Calculated properties

inward diffusion of H at the Ni-terminated δ-Ni2Si(100) surface, axes b < a < c, the most weakly bound atom of an adsorbed layer of 9.6 H atoms/nm² (5 per cell), with the others left on the surface, from its most stable site up to 2.15 Å deep to that 2.15 to 4.3 Å deep by r2SCAN+rVV10 on rescaled rev-vdW-DF2 geometries (remark: not checked against measurements; not the effective barrier, as the route passes a lower minimum that would trap the atom) => energy of the saddle point relative to the starting site (without zero-point energy) 0.66 eV